Computed values

Within r²SCAN, a nearest-neighbor Sc<sub>Hf</sub>–Sc<sub>Hf</sub> pair in HfZrO<sub>4</sub> in Pc (polar o-phase, (001) planes stacked Hf/Zr/Hf/Zr, q = 0) (remark: such values missed their lab check, which had only other elements) is found to have an initial-state Zr 3d binding-energy shift from the perfect crystal (one atom 2.9 Å from the defect's centre) of -0.17 eV and an initial-state Zr 3d binding-energy shift from the perfect crystal (one atom 3.2 Å from the defect's centre) of 0.18 eV.
Within r²SCAN, a nearest-neighbor Sr<sub>Zr</sub>–Si<sub>Zr</sub> pair in monoclinic ZrO<sub>2</sub> (net charge -2 e) (remark: such values missed their lab check, which had only other elements) is found to have an initial-state Zr 3d binding-energy shift from the perfect crystal (one atom 2.5 Å from the defect's centre) of -0.26 eV, an initial-state Zr 3d binding-energy shift from the perfect crystal (one atom 3.6 Å from the defect's centre) of -0.64 eV, an initial-state Zr 3d binding-energy shift from the perfect crystal (one atom 4.6 Å from the defect's centre) of -0.64 eV and an initial-state Zr 3d binding-energy shift from the perfect crystal (one atom 4.7 Å from the defect's centre) of -0.16 eV.